First-principles data

Task: estimate the HISS result for N on O's site near the interface of SiO2 on the polar faces of Al0.25Ga0.75N (1.2 Å into the amorphous SiO2 from interface 2, the N face, (000-1), of Al0.25Ga0.75N against SiO2, at a site bonded to 2 Si) (remark: one site in one model; one charge is only metastable; includes a wider rearrangement of the stack; not converged with the cell's size; the same calculation in HSE06 missed its lab check).
Answer: transition level above valence band of Al0.25Ga0.75N (+3/+2) -0.40 eV